{"formula": "LaSbTe", "sg": "Pnma", "xc": "r²SCAN+rVV10", "principal EFG component Vzz at Sb [10²¹ V/m²]": -46.41, "EFG asymmetry parameter η at Sb": 0.14, "highest nuclear quadrupole resonance frequency of ¹²¹Sb [MHz]": 182.1}